{"formula": "aluminum nitride (AlN)", "sg": "P6₃mc", "case": "WZ, [21̄1̄0] compression, other σij = 0", "xc": "DFT (r2SCAN)", "remark": "past the first instability in r2SCAN", "volumetric strain (expansion positive) under 16% compressive strain [%]": -10.8, "volumetric strain (expansion positive) under 18% compressive strain [%]": -12.3, "volumetric strain (expansion positive) under 20% compressive strain [%]": -14.3, "volumetric strain (expansion positive) under 22% compressive strain [%]": -15.9, "volumetric strain (expansion positive) under 24% compressive strain [%]": -17.9, "volumetric strain (expansion positive) under 26% compressive strain [%]": -19.6}
{"formula": "NiAl", "sg": "Pm-3m", "case": "in shear on (110) along [1-11], other stresses relaxed", "xc": "DFT (r2SCAN)", "volumetric strain at a shear strain of 1.4% [%]": 0.0, "volumetric strain at a shear strain of 3.5% [%]": 0.1, "volumetric strain at a shear strain of 7% [%]": 0.2, "volumetric strain at a shear strain of 10.5% [%]": 0.3, "volumetric strain at a shear strain of 14% [%]": 0.6, "volumetric strain at a shear strain of 17.5% [%]": 0.8}
{"formula": "GaN", "sg": "P63mc", "case": "wurtzite structure, in shear on (11-22) along [11-2-3], other stresses relaxed", "xc": "DFT (r2SCAN)", "volumetric strain at a shear strain of 21% [%]": -0.9, "volumetric strain at a shear strain of 23.2% [%]": -1.3, "volumetric strain at a shear strain of 24.5% [%]": -1.6, "volumetric strain at a shear strain of 26.2% [%]": -2.1, "volumetric strain at a shear strain of 28% [%]": -3.0}
{"formula": "hafnium nitride (HfN)", "sg": "Fm3̄m", "case": "(001)[110] shear loading, all other σij = 0", "xc": "DFT (r2SCAN)", "volumetric strain at a shear strain of 21% [%]": 0.5, "volumetric strain at a shear strain of 24.5% [%]": 0.9, "volumetric strain at a shear strain of 28% [%]": 1.6, "volumetric strain at a shear strain of 31.5% [%]": 2.8}
{"formula": "lithium niobate (LiNbO₃)", "sg": "R3c", "case": "LiNbO₃ structure, under uniaxial compressive stress along [21̄1̄0]", "xc": "DFT (r2SCAN)", "volumetric strain (expansion positive) under 0.8% compressive strain [%]": -0.4, "volumetric strain (expansion positive) under 2% compressive strain [%]": -1.0, "volumetric strain (expansion positive) under 4% compressive strain [%]": -2.0, "volumetric strain (expansion positive) under 6% compressive strain [%]": -2.9, "volumetric strain (expansion positive) under 8% compressive strain [%]": -3.7, "volumetric strain (expansion positive) under 10% compressive strain [%]": -4.4}
{"formula": "silicon (Si)", "sg": "Fd3̄m", "case": "under uniaxial compression along [100], all other stress components relaxed", "xc": "DFT (r2SCAN)", "volumetric strain (expansion positive) under 24% compressive strain [%]": -9.4, "volumetric strain (expansion positive) under 26% compressive strain [%]": -10.3}
{"formula": "silicon nitride (Si₃N₄)", "sg": "P6₃/m", "case": "structure type: β-Si₃N₄, biaxial loading, εxx = εyy > 0, σzz = 0, z ⊥ (101̄0)", "xc": "DFT (r2SCAN)", "change in volume when biaxially strained by 12% [%]": 14.8, "change in volume when biaxially strained by 13% [%]": 15.8, "change in volume when biaxially strained by 13.5% [%]": 15.8}
{"formula": "silicon carbide (SiC)", "sg": "P6₃mc", "case": "4H polytype, [101̄1] uniaxial tension, all other stress components zero", "xc": "DFT (r2SCAN)", "volume change at 15% tensile strain [%]": 10.8, "volume change at 17.5% tensile strain [%]": 12.6, "volume change at 19.1% tensile strain [%]": 13.9, "volume change at 20% tensile strain [%]": 14.6}
{"formula": "cadmium telluride (CdTe)", "sg": "F4̄3m", "case": "[100] tensile deformation with full transverse and shear relaxation", "xc": "DFT (r2SCAN)", "volume change at 30% tensile strain [%]": 8.4}
{"formula": "tantalum (Ta)", "sg": "Im3̄m", "case": "(112)[1̄1̄1] shear superimposed on a constant hydrostatic tensile stress of 2 GPa, other stress components relaxed, stress and strain relative to the hydrostatic state", "xc": "DFT (r2SCAN)", "remark": "past the first instability in r2SCAN", "volumetric strain at a shear strain of 17.5% [%]": 0.8, "volumetric strain at a shear strain of 19% [%]": 0.9, "volumetric strain at a shear strain of 21% [%]": 1.1, "volumetric strain at a shear strain of 24.5% [%]": 1.4}
{"formula": "lanthanum oxide (La₂O₃)", "sg": "P3̄m1", "case": "A-type structure, in tension along [0001], other stresses relaxed", "xc": "DFT (r2SCAN)", "volume change at 15% tensile strain [%]": 8.2, "volume change at 16.2% tensile strain [%]": 9.0, "volume change at 17.5% tensile strain [%]": 9.9}
{"formula": "GaAs", "sg": "F-43m", "case": "under a constant hydrostatic tension of 2 GPa, in tension along [100], other stresses relaxed, stress and strain counted from the hydrostatic state", "xc": "DFT (r2SCAN)", "volume change at 15% tensile strain [%]": 8.8, "volume change at 17.5% tensile strain [%]": 10.7, "volume change at 20% tensile strain [%]": 12.7, "volume change at 22.5% tensile strain [%]": 14.7, "volume change at 25% tensile strain [%]": 16.6, "volume change at 27.5% tensile strain [%]": 18.3}
{"formula": "tungsten (W)", "sg": "Im3̄m", "case": "stretched along [100] with all other stress components relaxed to a constant 8 GPa hydrostatic pressure, stress and strain in excess of their hydrostatic values", "xc": "DFT (r2SCAN)", "volume change at 1% tensile strain [%]": 0.4, "volume change at 2.5% tensile strain [%]": 1.1, "volume change at 5% tensile strain [%]": 2.1, "volume change at 7.5% tensile strain [%]": 3.1, "volume change at 10% tensile strain [%]": 3.9, "volume change at 12.5% tensile strain [%]": 4.4}
{"formula": "titanium nitride (TiN)", "sg": "Fm3̄m", "case": "(001)[100] shear loading, all other σij = 0", "xc": "DFT (r2SCAN)", "volumetric strain at a shear strain of 21% [%]": 0.6, "volumetric strain at a shear strain of 24.5% [%]": 1.1, "volumetric strain at a shear strain of 28% [%]": 2.1, "volumetric strain at a shear strain of 31.5% [%]": 3.8, "volumetric strain at a shear strain of 35% [%]": 6.3}
{"formula": "Al", "sg": "Fm-3m", "case": "in compression along [111], other stresses relaxed", "xc": "DFT (r2SCAN)", "volumetric strain (expansion positive) under 0.8% compressive strain [%]": -0.3, "volumetric strain (expansion positive) under 2% compressive strain [%]": -0.8, "volumetric strain (expansion positive) under 4% compressive strain [%]": -1.5, "volumetric strain (expansion positive) under 6% compressive strain [%]": -1.9, "volumetric strain (expansion positive) under 8% compressive strain [%]": -2.3, "volumetric strain (expansion positive) under 10% compressive strain [%]": -2.2}
{"formula": "gallium oxide (Ga₂O₃)", "sg": "C2/m", "case": "beta gallium oxide type, a longest, b shortest, beta = 104 deg, stretched along [101] with all other strains free to relax", "xc": "DFT (r2SCAN)", "volume change at 10.9% tensile strain [%]": 4.1, "volume change at 11.7% tensile strain [%]": 4.7, "volume change at 12.5% tensile strain [%]": 5.4}
{"formula": "ruthenium (Ru)", "sg": "P6₃/mmc", "case": "under equibiaxial tensile strain in the (101̄0) plane, relaxed along the normal", "xc": "DFT (r2SCAN)", "remark": "past the first instability in r2SCAN", "change in volume when biaxially strained by 6% [%]": 8.6, "change in volume when biaxially strained by 8% [%]": 11.5, "change in volume when biaxially strained by 10% [%]": 14.3, "change in volume when biaxially strained by 12% [%]": 17.0, "change in volume when biaxially strained by 13% [%]": 18.1, "change in volume when biaxially strained by 14% [%]": 19.1}
{"formula": "lithium tantalate (LiTaO₃)", "sg": "R3c", "case": "LiNbO3-type structure, in hydrostatic tension", "xc": "DFT (r2SCAN)", "relative volume change at 6% mean linear strain [%]": 19.1, "relative volume change at 8% mean linear strain [%]": 25.9}
{"formula": "indium phosphide (InP)", "sg": "F4̄3m", "case": "(111)[1̄1̄2] shear loading, all other σij = 0", "xc": "DFT (r2SCAN)", "remark": "past the first instability in r2SCAN", "volumetric strain at a shear strain of 31.5% [%]": -1.7, "volumetric strain at a shear strain of 35% [%]": -1.9, "volumetric strain at a shear strain of 36.8% [%]": -2.1, "volumetric strain at a shear strain of 38.5% [%]": -2.2}
{"formula": "gold (Au)", "sg": "Fm3̄m", "case": "(110)[001] shear loading, all other σij = 0", "xc": "DFT (r2SCAN)", "volumetric strain at a shear strain of 1.4% [%]": 0.0, "volumetric strain at a shear strain of 3.5% [%]": 0.1, "volumetric strain at a shear strain of 7% [%]": 0.4}
{"formula": "indium (In)", "sg": "I4/mmm", "case": "body-centred tetragonal structure, in tension along [001], other stresses relaxed", "xc": "DFT (r2SCAN)", "remark": "in r2SCAN the structure is unstable, or nearly so, even before it's strained", "volume change at 45% tensile strain [%]": 25.2, "volume change at 47.5% tensile strain [%]": 27.2, "volume change at 50% tensile strain [%]": 29.2}
{"formula": "zinc oxide (ZnO)", "sg": "P6₃mc", "case": "hexagonal wurtzite, tensile loading parallel to [0001], cell otherwise free to deform", "xc": "DFT (r2SCAN)", "volume change at 1% tensile strain [%]": 0.3, "volume change at 2.5% tensile strain [%]": 0.9, "volume change at 5% tensile strain [%]": 1.7, "volume change at 7.5% tensile strain [%]": 2.6, "volume change at 10% tensile strain [%]": 3.8, "volume change at 12.5% tensile strain [%]": 4.9}
{"formula": "alumina (Al₂O₃)", "sg": "R3̄c", "case": "corundum structure, (0001)[1̄100] shear, all other stress components relaxed", "xc": "DFT (r2SCAN)", "remark": "past the first instability in r2SCAN", "volumetric strain at a shear strain of 21% [%]": 4.8, "volumetric strain at a shear strain of 22.8% [%]": 5.8, "volumetric strain at a shear strain of 24.5% [%]": 7.0}
{"formula": "germanium (Ge)", "sg": "Fd3̄m", "case": "ordered alloy with silicon at a site fraction x = 1/2 on the germanium sublattice, GeSi (F4̄3m), uncharged cell, pure shear stress on (111) along [112̄], other stresses zero", "xc": "DFT (r2SCAN)", "volumetric strain at a shear strain of 21% [%]": -1.1, "volumetric strain at a shear strain of 24.5% [%]": -1.6, "volumetric strain at a shear strain of 28% [%]": -2.2, "volumetric strain at a shear strain of 31.5% [%]": -2.9, "volumetric strain at a shear strain of 35% [%]": -3.6, "volumetric strain at a shear strain of 38.5% [%]": -4.4}